First-principles data

According to r2SCAN+rVV10, a surface Rh atom (bonded to H and 9 Rh, and to C and Pt of the adsorbate; 0.1 Å above the adsorbate-free surface's top heavy atom) beside intact adsorbed Pt(MeCp)Me3 on clean Rh(111) (coverage 1.01 per nm²) (remark: partly dissociated, with a bond stretched by over 18%) has a Rh–H bond length of 1.88 Å, a lower end of the Rh–Rh bond-length range of 2.68 Å, a longest Rh–Rh bond length of 2.76 Å, a r(Rh_surf–C_ads) of 2.29 Å and a r(Rh_surf–Pt_ads) of 2.74 Å.